First-principles data

- amorphous MgAl2O4, reaction Mg-O + HF → Mg-F + H-O of one molecule with one Mg-O bond, at one 2.01 Å bond picked for a low transition state, with the attacked Mg bonded to 5 O, and the leaving O to 2 Al and 1 Mg at angles of 98° and 151° to the bond, in the product: r2SCAN+rVV10 (remark: a learned potential made the glass; other bonds change too; the attacked bond doesn't fully break) distance between the attacked Mg and the leaving O 2.22 angstrom, interatomic distance from the attacked Mg center to the F of the reacting molecule 1.97 angstrom, interatomic distance between the reacting molecule's F and the migrating H 3.02 angstrom, distance between the leaving O and the transferred H 1.04 angstrom